Simulation summary

* amorphous In-Ga-Zn oxide (In:Ga:Zn = 2:3:1), O atom (bonded to 1 In and 2 Ga; 3.53 Å from the defect) at interstitial H (charge -1; as H on metal; nearest metals In at 1.8 Å, In at 2.1 Å, Ga at 2.7 Å, Ga at 2.8 Å and In at 3.2 Å): r²SCAN (remark: such values missed their lab check; a learned potential made the glass; the structure isn't a minimum in HSE06; usually not the lowest form at this charge; includes a lasting rearrangement of the glass) C_Q(¹⁷O) 5.97 MHz, electric field gradient asymmetry parameter 0.61
* amorphous gallium zinc oxide with an atomic Ga:Zn ratio of 2:1, O atom (bonded to 2 Ga and 1 Zn; 3.19 Å from the defect) at interstitial H (charge +1; as a hydroxyl; nearest metals Ga at 2.4 Å, Zn at 2.5 Å, Ga at 2.5 Å, Ga at 2.6 Å and Zn at 3.3 Å): LAK on r2SCAN geometries (remark: such values missed their lab check; a learned potential made the glass) C_Q(¹⁷O) 4.92 MHz
* amorphous In-Ga oxide (In:Ga = 2:1), O atom (bonded to 1 In and 2 Ga; 2.22 Å from the defect) at interstitial H (charge -1; as H on metal; nearest metals In at 1.8 Å, In at 2.0 Å, Ga at 2.4 Å, Ga at 3.3 Å and Ga at 3.6 Å): HSE06 on r2SCAN geometries (remark: such values missed their lab check; a learned potential made the glass; usually not the lowest form at this charge) C_Q(¹⁷O) 4.74 MHz
* amorphous gallium zinc oxide with an atomic Ga:Zn ratio of 1:2, O atom (bonded to 4 Zn; 3.56 Å from the defect) at interstitial H (charge -1; as a hydroxyl; nearest metals Zn at 2.4 Å, Zn at 2.5 Å, Ga at 2.6 Å, Zn at 2.7 Å and Ga at 3.2 Å): r²SCAN (remark: such values missed their lab check; a learned potential made the glass; the structure isn't a minimum in HSE06; metals trap two of the electrons, and in HSE06 such forms are almost never as stable as charge +1; includes a lasting rearrangement of the glass) C_Q(¹⁷O) -1.78 MHz, electric field gradient asymmetry parameter 0.82
* amorphous In-Ga oxide (In:Ga = 1:5), O atom (bonded to 1 In and 2 Ga; 3.28 Å from the defect) at an O vacancy (charge +2; the missing O was bonded to 3 Ga; nearest metals Ga at 1.4 Å, Ga at 2.2 Å, Ga at 2.4 Å, Ga at 3.4 Å and Ga at 3.5 Å): r²SCAN (remark: such values missed their lab check; a learned potential made the glass; the structure isn't a minimum in HSE06; includes a lasting rearrangement of the glass) C_Q(¹⁷O) 5.78 MHz, electric field gradient asymmetry parameter 0.46
* amorphous In-Zn oxide (In:Zn = 5:1), O atom (bonded to 3 In; to 4 In without the defect; 2.89 Å from the defect) at an O vacancy holding two H (charge 0; as two H on metals; the missing O was bonded to 2 In and 1 Zn; nearest metals Zn at 1.9 Å, In at 2.2 Å, In at 2.4 Å, Zn at 3.2 Å and In at 3.4 Å): LAK on r2SCAN geometries (remark: such values missed their lab check; a learned potential made the glass; the structure isn't a minimum in HSE06) C_Q(¹⁷O) 3.91 MHz
* amorphous indium zinc oxide with an atomic In:Zn ratio of 1:2, O atom (bonded to 2 In and 2 Zn; 3.86 Å from the defect) at an O vacancy (charge +2; the missing O was bonded to 1 In and 3 Zn; nearest metals Zn at 2.5 Å, In at 2.8 Å, Zn at 2.9 Å, Zn at 3.0 Å and Zn at 3.1 Å): LAK on r2SCAN geometries (remark: such values missed their lab check; a learned potential made the glass) C_Q(¹⁷O) -2.34 MHz
* a-InGaZnO₄ cooled at a rate of 3 × 10¹² K/s, O atom (bonded to 1 In, 1 Ga and 1 Zn; 2.82 Å from the defect) at an O vacancy holding one H (charge -1; as H on metal; the missing O was bonded to 1 In, 1 Ga and 1 Zn; nearest metals Zn at 1.7 Å, In at 2.0 Å, Ga at 2.6 Å, Ga at 3.4 Å and Ga at 3.6 Å): r²SCAN (remark: such values missed their lab check; a learned potential made the glass; metals trap two of the electrons, and in HSE06 such forms are almost never as stable as charge +1) C_Q(¹⁷O) 3.88 MHz, electric field gradient asymmetry parameter 0.43
* amorphous indium gallium oxide with an atomic In:Ga ratio of 1:1, O atom (bonded to 1 In and 2 Ga at 1.85 to 2.19 Å), quenched, defect-free, sample ID 8: r²SCAN (remark: such values missed their lab check; a learned potential made the glass) C_Q(¹⁷O) 2.95 MHz, electric field gradient asymmetry parameter 0.67
* amorphous indium gallium zinc oxide with an atomic ratio of In:Ga:Zn = 3:2:1, O atom (bonded to 1 In, 2 Ga and 1 Zn; to 1 In and 2 Ga without the defect; 3.34 Å from the defect) at an O vacancy (charge +2; the missing O was bonded to 1 In, 1 Ga and 1 Zn; nearest metals Ga at 2.1 Å, Zn at 2.1 Å, In at 2.2 Å, Ga at 3.1 Å and Ga at 3.3 Å): r²SCAN (remark: such values missed their lab check; a learned potential made the glass) C_Q(¹⁷O) 2.25 MHz, electric field gradient asymmetry parameter 0.87
* amorphous gallium zinc oxide with an atomic Ga:Zn ratio of 1:1, O atom (bonded to 3 Ga at 1.89 to 1.91 Å), quenched, defect-free, sample ID 5: r²SCAN (remark: such values missed their lab check; a learned potential made the glass) C_Q(¹⁷O) 5.17 MHz, electric field gradient asymmetry parameter 0.35
* amorphous gallium zinc oxide with an atomic Ga:Zn ratio of 5:1, O atom (bonded to 3 Ga and 1 Zn; 3.44 Å from the defect) at an O vacancy holding two H (charge 0; as two H on metals; the missing O was bonded to 3 Ga; nearest metals Ga at 1.8 Å, Ga at 2.1 Å, Ga at 2.2 Å, Ga at 3.1 Å and Zn at 3.4 Å): LAK on r2SCAN geometries (remark: such values missed their lab check; a learned potential made the glass) C_Q(¹⁷O) 1.54 MHz
* amorphous In-Ga oxide (In:Ga = 1:2), O atom (neighbours Ga at 1.84 Å (which has 4 O), Ga at 1.89 Å (5 O), Ga at 1.95 Å (4 O); 3.61 Å from the defect) at an O vacancy with one H 3.6 Å away (charge -1; as H on metal; the missing O was bonded to 1 In and 2 Ga; the metals nearest to the vacant site are In at 1.5 Å, Ga at 1.7 Å, In at 2.5 Å, Ga at 3.0 Å and Ga at 3.3 Å): r²SCAN (remark: such values missed their lab check; a learned potential made the glass; metals trap two of the electrons, and in HSE06 such forms are almost never as stable as charge +1) C_Q(¹⁷O) 4.72 MHz, electric field gradient asymmetry parameter 0.83
* amorphous indium gallium zinc oxide with an atomic ratio of In:Ga:Zn = 1:4:1, O atom (bonded to 3 Ga; 3.25 Å from the defect) at interstitial H (charge -1; as a hydroxyl; nearest metals Ga at 2.4 Å, Ga at 2.5 Å, Ga at 2.6 Å, Ga at 3.0 Å and In at 3.1 Å): HSE06 on r2SCAN geometries (remark: such values missed their lab check; a learned potential made the glass; metals trap two of the electrons, and in HSE06 such forms are almost never as stable as charge +1) C_Q(¹⁷O) 6.76 MHz
* amorphous indium gallium zinc oxide with an atomic ratio of In:Ga:Zn = 2:1:1, O atom (bonded to 2 In and 2 Zn; 3.75 Å from the defect) at an O vacancy with one H 2.6 Å away (charge -1; as H on metal; the missing O was bonded to 3 In; the metals nearest to the vacant site are In at 1.7 Å, In at 1.8 Å, In at 2.3 Å, In at 3.1 Å and Ga at 3.4 Å): LAK on r2SCAN geometries (remark: such values missed their lab check; a learned potential made the glass; it may ionize in a larger cell; metals trap two of the electrons, and in HSE06 such forms are almost never as stable as charge +1) C_Q(¹⁷O) 0.93 MHz
* amorphous In2O3, O atom (bonded to 4 In at 2.10 to 2.28 Å), defect-free, quenched sample 6: r²SCAN (remark: such values missed their lab check; a learned potential made the glass) C_Q(¹⁷O) -2.48 MHz, electric field gradient asymmetry parameter 0.64